formula; space group; method; result
tau-Ti2Co21B6; -; r2SCAN meta-GGA; "density 8.24 g/cm³; cohesive energy 5.22 eV/atom; states at Fermi level 0.73 per eV per atom"
V2PdAg2N; P-3m1; r2SCAN meta-GGA; "largest atomic moment 0.48 μB; magnetisation 0.00 T; size of the spin polarisation at Fermi level 0.00 %; lead of parallel spins over the best other order -4.4 meV per magnetic atom"